Calculated properties

r2SCAN molecular dynamics gives the recoil ejection of MoF from the surface of monolayer MoS₂ with F substituting for S at 2.9 per nm² (outward-normal kick to the whole MoF group incl. shared ligands, 3 Mo-S, 2 Mo-F and 1 F-Mo bonds to the surface, Mo 1.51 Å below the highest atom, 1.40 nm² cell, 0 K) (remark: not checked against measurements; it probably has to squeeze past another atom; the threshold for a recoil of one of its atoms alone could be quite different) a threshold recoil energy for ejection of Mo as MoF₂ of 11.0 eV.
r2SCAN molecular dynamics predicts that the recoil ejection of Ge from the surface of initially clean Ge(100)-p(2×2) (asymmetric dimers) with 0.8 O/nm² added (Ge launched straight out along the surface normal, 2×Ge-Ge + 1×Ge-O bonds, 0.07 Å under the highest atom, A = 1.28 nm², T = 0 K) (remark: this method missed its lab check on differences between elements' cohesive energies; a weaker kick sends it skimming sideways, and might free it in the end) has a threshold recoil energy for ejection of Ge as GeO of 6.00 eV.